Compound  Symmetry  Method  Result
KZnInP2  C2/m, no. 12  r2SCAN+SOC  VB spin splitting 0.00 meV; valence-band spin-splitting coefficient α 0.00 eV Å; CB spin splitting 0.00 meV; SOC-induced spin-splitting parameter α (conduction band) 0.00 eV Å
bismuth scandium oxide (BiScO3)  R3c, no. 161  r2SCAN+SOC  VB spin splitting 8 meV; CB spin splitting 240 meV; SOC-induced spin-splitting parameter α (conduction band) 0.99 eV Å
RbNa2GaI4  P2/m  r2SCAN+SOC  VB spin splitting 0.00 meV; valence-band spin-splitting coefficient α 0.00 eV Å; CB spin splitting 0.00 meV; SOC-induced spin-splitting parameter α (conduction band) 0.00 eV Å
RbAgCeBr6  P-31c, no. 163  r2SCAN+SOC  VB spin splitting 0.00 meV; valence-band spin-splitting coefficient α 0.00 eV Å; CB spin splitting 0.00 meV; SOC-induced spin-splitting parameter α (conduction band) 0.00 eV Å
indium antimonate (InSbO4)  P21/c, no. 14  r2SCAN+SOC  VB spin splitting 0.00 meV; valence-band spin-splitting coefficient α 0.00 eV Å; CB spin splitting 0.00 meV; SOC-induced spin-splitting parameter α (conduction band) 0.00 eV Å
Tl2InBr5  I4mm, no. 107  r2SCAN+SOC  VB spin splitting 69 meV; CB spin splitting 0.00 meV
InOF-1 (C16H8In2O10)  -  r2SCAN+SOC  VB spin splitting 0.00 meV; CB spin splitting 3 meV
Sr2Pd(OH)8  P21/c, no. 14  r2SCAN+SOC  VB spin splitting 0.00 meV; valence-band spin-splitting coefficient α 0.00 eV Å; CB spin splitting 0.00 meV; SOC-induced spin-splitting parameter α (conduction band) 0.00 eV Å
RhAsS  Pmn21, no. 31  r2SCAN+SOC  VB spin splitting 20 meV; CB spin splitting 0.00 meV
BiAlTe3  P21/m, no. 11  r2SCAN+SOC  VB spin splitting 0.00 meV; valence-band spin-splitting coefficient α 0.00 eV Å; CB spin splitting 0.00 meV; SOC-induced spin-splitting parameter α (conduction band) 0.00 eV Å
LiCuZrS3  P21/m, no. 11  r2SCAN+SOC  VB spin splitting 0.00 meV; valence-band spin-splitting coefficient α 0.00 eV Å; CB spin splitting 0.00 meV; SOC-induced spin-splitting parameter α (conduction band) 0.00 eV Å
Lu3TaO7  Cmcm, no. 63  r2SCAN+SOC  VB spin splitting 0.00 meV; valence-band spin-splitting coefficient α 0.00 eV Å; CB spin splitting 0.00 meV; SOC-induced spin-splitting parameter α (conduction band) 0.00 eV Å
palladium difluoride (PdF2)  Pbca, no. 61  r2SCAN+SOC  VB spin splitting 0.00 meV; valence-band spin-splitting coefficient α 0.00 eV Å; CB spin splitting 0.00 meV; SOC-induced spin-splitting parameter α (conduction band) 0.00 eV Å
C4H6N10  P21/c, no. 14  r2SCAN+SOC  VB spin splitting 0.00 meV; valence-band spin-splitting coefficient α 0.00 eV Å; CB spin splitting 0.00 meV; SOC-induced spin-splitting parameter α (conduction band) 0.00 eV Å
Sr2P2S6·10H2O  P-1, no. 2  r2SCAN+SOC  VB spin splitting 0.00 meV; valence-band spin-splitting coefficient α 0.00 eV Å; CB spin splitting 0.00 meV; SOC-induced spin-splitting parameter α (conduction band) 0.00 eV Å
rubidium iodate (RbIO3)  R3m, no. 160  r2SCAN+SOC  VB spin splitting 60 meV; valence-band spin-splitting coefficient α 0.40 eV Å; CB spin splitting 84 meV; SOC-induced spin-splitting parameter α (conduction band) 0.80 eV Å
Na3ReO5  P3121, no. 152  r2SCAN+SOC  VB spin splitting 3 meV; CB spin splitting 24 meV; SOC-induced spin-splitting parameter α (conduction band) 0.11 eV Å
LaTa3O9  P21/m  r2SCAN+SOC  VB spin splitting 0.00 meV; valence-band spin-splitting coefficient α 0.00 eV Å; CB spin splitting 0.00 meV; SOC-induced spin-splitting parameter α (conduction band) 0.00 eV Å
ZrS2Br12  R-3m  r2SCAN+SOC  VB spin splitting 0.00 meV; valence-band spin-splitting coefficient α 0.00 eV Å; CB spin splitting 0.00 meV; SOC-induced spin-splitting parameter α (conduction band) 0.00 eV Å
Ra2SrTi3O9  Cmm2, no. 35  r2SCAN+SOC  VB spin splitting 0.00 meV; CB spin splitting 0.00 meV
PdGa2Br6Cl2  C2/m, no. 12  r2SCAN+SOC  VB spin splitting 0.00 meV; valence-band spin-splitting coefficient α 0.00 eV Å; CB spin splitting 0.00 meV; SOC-induced spin-splitting parameter α (conduction band) 0.00 eV Å
C23H27N3O3S  P1, no. 1  r2SCAN+SOC  VB spin splitting 0.00 meV; CB spin splitting 0.00 meV
Ca2BeN2  I4/mmm  r2SCAN+SOC  VB spin splitting 0.00 meV; valence-band spin-splitting coefficient α 0.00 eV Å; CB spin splitting 0.00 meV; SOC-induced spin-splitting parameter α (conduction band) 0.00 eV Å
Tl5AcS4  C2/m, no. 12  r2SCAN+SOC  VB spin splitting 0.00 meV; valence-band spin-splitting coefficient α 0.00 eV Å; CB spin splitting 0.00 meV; SOC-induced spin-splitting parameter α (conduction band) 0.00 eV Å